Simulation summary

CO2 in P42/mnm (at 2 GPa) was studied in rSCAN, where its calculated bandgap energy equals 7.24 eV.

Within mBEEF, Ti₈AgAuGa₆ in I4/mmm, tetragonal is found to have a calculated bandgap energy of 0.00 eV.

Within GGA-PBEsol, CaLaIrAu in Amm2, orthorhombic (using the CaLaIrNi cell parameters) is found to have a calculated bandgap energy of 0.00 eV.

Within HSE, Pd₁₀Au₂SeS in I4/mmm, tetragonal is found to have a calculated bandgap energy of 0.00 eV.

Within AM05, beta-molybdenum disilicide in P6₂22, hexagonal (ε = -1.5% along [112̄0], all other strain components zero) (remark: doubtful: the gap is so narrow that the bands may be crossed or inverted) is found to have a calculated bandgap energy of 0.02 eV.

Within HSE, PtTi4Al5 in P4/m is found to have a calculated bandgap energy of 0.00 eV.

Within HSE, In₅P₂N₂Sb in C2, monoclinic is found to have a calculated bandgap energy of 0.16 eV.

Hf₂Nb₂WC₅ in R3m, rhombohedral ((0001) in-plane biaxial strain of +1.6%) was studied in r²SCAN, where its calculated bandgap energy equals 0.00 eV.

Within HSE, Co₅In₂Ni in R3m, rhombohedral (biaxially strained by +2% in the (101̄0) plane, cell otherwise fixed) is found to have a calculated bandgap energy of 0.00 eV.

Ni6AlGaSi4 in P6/mmm was studied in HISS, where its calculated bandgap energy equals 0.00 eV.

Ga₆Al₂Se₅S₃ in P3m1, trigonal (at 4 GPa) was studied in r²SCAN, where its calculated bandgap energy equals 1.10 eV.

ScInS2 in R3m (at 3 GPa) was studied in M06-SX, where its calculated bandgap energy equals 0.87 eV.

Within PBE0, Ba₂AlGeP in P2₁/m, monoclinic is found to have a calculated bandgap energy of 1.31 eV.

Ti4Pd3Au in Pm (on the lattice of Zr4Pd3Au) was studied in HSE, where its calculated bandgap energy equals 0.00 eV.

Within HSE, Pb₄MgS₃Se₂ in I4mm, tetragonal (sheared by +4.5% between the [100] and [001] axes) (remark: doubtful: the cells may differ in a second way, such as a distortion that only some of them made, so their differences needn't come from the stated change) is found to have a calculated bandgap energy of 1.09 eV.

Within HSE06+D3(BJ), BaPbBr in R3̄m, rhombohedral is found to have a calculated bandgap energy of 0.00 eV.